Calculated properties

With HSE, we obtain for Ga on Al's site next to a vacancy of O in alpha-Al2O3 (space group R-3c) (net spin 0 μB at charge 0 and 1 μB at charge -1) (remark: such values missed their lab check) a Franck–Condon energy E_FC in final charge state 0, from the ground-state geometry of initial charge state -1 of 1.61 eV, a dimensionless Huang–Rhys coupling constant S for the defect relaxing in charge state 0 from its charge -1 geometry of 36, a ħω_eff, charge state q = 0, along the 0/-1 configuration coordinate of 37 meV, a Franck–Condon energy E_FC in final charge state -1, from the ground-state geometry of initial charge state 0 of 1.46 eV, a dimensionless Huang–Rhys coupling constant S for the defect relaxing in charge state -1 from its charge 0 geometry of 33 and a ħω_eff, charge state q = -1, along the 0/-1 configuration coordinate of 36 meV.

With PBEsol ΔSCF on r²SCAN+rVV10 geometries, we obtain for an O atom (bonded to H and Si, and to Ir of the surface; donating an H bond to O) of intact adsorbed SiMe3(OH) on (2×2)-O_fcc/Ir(111) at θ_O = 0.25 (coverage 0.98 per nm²) (remark: its lab check passed, but had no case like this) an O 1s binding energy (referenced to the Fermi level, calibrated to one measured line) of 532.15 eV.

With r²SCAN, we obtain for an O atom (bonded to 2 Ga and 1 Zn; to 2 Ga and 2 Zn without the defect; 2.57 Å from the defect) at an O vacancy (charge 0; the missing O was bonded to 1 In, 1 Ga and 2 Zn; nearest metals Zn at 1.6 Å, Zn at 1.6 Å, In at 2.0 Å, Ga at 2.3 Å and Zn at 3.3 Å) in amorphous multicomponent oxide with In, Ga and Zn cations in a mole ratio of 2:1:3 (remark: not checked against measurements; a learned potential made the glass; with the core hole its sign may differ) an initial-state O 1s core-level shift (CLS) from the mean O binding energy in the defect-free film of 0.56 eV and a defect-induced initial-state shift in the O 1s binding energy of the same atom of 0.32 eV.

Calculations on a Ga atom (with a share of the trapped electrons; neighbours O at 1.90, 1.97 and 2.02 Å; nearest metal In at 3.17 Å; 1.74 Å from the defect) at an O vacancy (charge 0; the missing O was bonded to 1 In and 2 Ga; nearest metals Ga at 1.7 Å, Ga at 2.0 Å, In at 2.4 Å, In at 2.9 Å and Ga at 3.7 Å) in amorphous indium-gallium oxide (2:1 In:Ga) with r²SCAN (remark: a learned potential made the glass; it may ionize in a larger cell) yield an increase in s-electron count within the atomic sphere relative to the same atom without the defect of 0.14.

Calculations on Si on Hf's site next to Ti on Hf's site in HfSiO4 (space group I41/amd) (charge -1, spin 1/2, about Cs symmetry, nucleus: O with 1 Si at 1.63 Å, 1 Ti at 1.97 Å and 1 Hf at 2.17 Å, 1.97 Å from the atom with the most spin) with DD-PBE0 on HSE06 geometries yield a ¹⁷O isotropic hyperfine coupling constant of 6.08 MHz, an A_dip(¹⁷O) (A∥ = A_iso + 2A_dip) of -1.93 MHz, an oxygen-17 quadrupole coupling constant (QCC) of -2.64 MHz and an atomic spin population (Voronoi partitioning) of 0.018 electrons.

With DD-r²SCAN, we obtain for an indium-on-phosphorus antisite defect (InP) in ZB indium(III) phosphide (net spin 2 μB at charge 0 and 1 μB at charge -1) a configuration-coordinate difference ΔQ between the q = 0 and q = -1 equilibrium geometries of 3.14 amu^½ Å and a max. atomic displacement, 0/-1 of 0.15 Å.

With LAK ΔSCF on r²SCAN geometries, we obtain for an In atom (with a share of the trapped electrons; neighbours O at 2.16, 2.16, 2.21, 2.23 and 2.26 Å; nearest metal Ga at 2.93 Å; 3.87 Å from the defect) at interstitial H (charge -1; as a hydroxyl; nearest metals In at 2.4 Å, Ga at 2.5 Å, In at 2.5 Å, In at 2.6 Å and Zn at 2.7 Å) in amorphous In-Ga-Zn oxide (In:Ga:Zn = 4:1:1) (remark: not checked against measurements; a learned potential made the glass; it may ionize in a larger cell; metals trap two of the electrons, and in HSE06 such forms are almost never as stable as charge +1; includes a lasting rearrangement of the glass; without the cell's charged background, about 0.2 eV higher per unit of positive charge) a core-electron binding energy shift ΔCEBE of In 3d from the In mean in the defect-free film of -0.65 eV.

With transition-state theory on HSE06-D3(BJ)//r²SCAN+rVV10, we obtain for the reaction C3H8(g) → CH(CH3)2* + H* (dissociative adsorption; CH(CH3)2 goes to the In atom and H to the N atom) at two top atoms that face each other across a trough (bare In and bare N) on clean InN(10-10) surface (1.61 nm² cell) (remark: r2SCAN+rVV10 missed its lab check on barriers) a log10 r (r in s⁻¹ per free site), from the gas phase at 1 Torr and 400 °C of -0.3, a log10 r (r in s⁻¹ per free site), from the gas phase at 1 Torr and 550 °C of 0.1, a log10 r (r in s⁻¹ per free site), from the gas phase at 1 Torr and 700 °C of 0.4, a log10 k (s⁻¹) for barrier crossing from the adsorbed state, 400 °C of 6.8, a log10 k (s⁻¹) for barrier crossing from the adsorbed state, 550 °C of 7.8 and a log10 k (s⁻¹) for barrier crossing from the adsorbed state, 700 °C of 8.4.

Calculations on B interstitial at the C-core 90° basal Shockley partial dislocation in hexagonal SiC (silicon carbide) (space group P63mc) (4H polytype, Burgers vector 1/3⟨1-100⟩, line along ⟨11-20⟩, glide plane (0001), core structure: glide set, with the double-period reconstruction, one defect per 12.3 Å of line) with HSE06 on r²SCAN geometries (remark: not checked against measurements) yield a stable q (core site, E_F − E_V = E_g/2) of -1 e, a lowest-formation-energy charge state in the bulk crystal, E_F at midgap of 1 e, an ε(+1/-1) − E_VBM,bulk at the core of 1.35 eV, a bulk defect level (+3/+2) above E_v of 1.02 eV, a bulk defect level (+2/+1) above E_v of 1.48 eV and a bulk defect level (+1/-1) above E_v of 2.61 eV.

Calculations on a C atom (in C4H12NSi; bonded to 3 H and N; one of 2 alike) of reacted SiMe2(NMe2)2 (split into C4H12NSi (on Hf and O) and C2H6N (on Hf)) on clean monoclinic HfO2(-111) surface (coverage 0.76 per nm²) with PBEsol ΔSCF on r²SCAN+rVV10 geometries (remark: not checked against measurements; other products may be lower) yield a C 1s binding energy shift relative to C bonded to 3 H and one N in gas-phase SiMe2(NMe2)2 of 0.22 eV.

With r²SCAN on HSE06 geometries, we obtain for an aluminum atom occupying a germanium lattice site neighboring a nitrogen atom occupying an oxygen lattice site (AlGe–NO) in hexagonal germania (charge +1, spin 1/2, about C1 symmetry, nucleus: Al with 3 O at 1.68 to 1.89 Å and 1 N at 1.94 Å, part of the defect, 1.94 Å from the atom with the most spin) (remark: the isotropic part lacks core polarization) a ²⁷Al Fermi contact coupling A_iso of -21.2 MHz and a ²⁷Al dipolar hyperfine coupling b (A_∥ = a_iso + 2b) of 1.59 MHz.

With HSE, we obtain for a tin atom occupying a gallium lattice site neighboring a tungsten atom occupying an indium lattice site (SnGa–WIn) in monoclinic InGaZnO4 (IGZO) (space group P2/m) (with its cations ordered, on the In site with 6 O neighbours at a mean 2.19 Å, net spin 1 μB at charge +3 and 2 μB at charge +2) (remark: the same atoms are lower as another defect; the pair isn't bound at some charges) a (3+/2+) defect level above the top of the valence band of 2.35 eV and a (3+/2+) defect level below the bottom of the conduction band of 0.67 eV.

With r²SCAN+rVV10, we obtain for a surface Ga atom (bonded to 3 N, and to O of the adsorbate; 1.9 Å below the adsorbate-free surface's top heavy atom) beside reacted O3 (split into H2NO (with NH2 from the slab, with no bond to the surface) and O2 (on Ga)) on GaN (10-10) face with all top gallium sites singly occupied by NH2 and all top nitrogen sites singly occupied by hydrogen (coverage 1.01 per nm²) (remark: other products may be lower) a length of the shortest gallium–nitrogen bond of 1.92 Å, a d_max(Ga–N) of 1.93 Å and a Ga–O(ads) bond length of 1.88 Å.

With RPBE on rescaled r²SCAN geometries, we obtain for a pair of substitutional In and Mn atoms on the Ag sublattice of cubic Ag (elemental silver) (space group Fm-3m) (108-site supercell, 2.97 Å apart, on lattice sites 2.90 Å apart, sharing 4 host neighbours) (remark: the same calculation in r2SCAN missed its lab check on indium's pairs in Cu and Ag) a binding energy (positive for attraction) of 0.004 eV.

With G0W0@ωB97X-D3(BJ)//ωB97X-D3(BJ), we obtain for gaseous IrMe(CO)2 (name: dicarbonyl(methyl)iridium) (remark: not checked against measurements) an E_B of occupied level 7 (numbered from the HOMO, degenerate levels grouped) of 15.9 eV, an E_B of occupied level 8 (numbered from the HOMO, degenerate levels grouped) of 16.2 eV, an E_B of occupied level 9 (numbered from the HOMO, degenerate levels grouped) of 16.6 eV, an E_B of occupied level 10 (numbered from the HOMO, degenerate levels grouped) of 19.2 eV, an E_B of occupied level 11 (numbered from the HOMO, degenerate levels grouped) of 19.5 eV and an E_B of occupied level 12 (numbered from the HOMO, degenerate levels grouped) of 21.7 eV.

Calculations on the removal of one surface atom as GeH2(g) on mono-H-terminated Ge(100)-(2×1) (one H bonded to each dimer atom) following adsorption of 1.6 HCl per nm² (1.28 nm² cell) with r²SCAN+rVV10 (remark: not checked against measurements; a rebuilt layer, which a real surface needn't reach; an upper bound) yield an E_removal (easiest site found, any ligands from the surface) of 3.99 eV.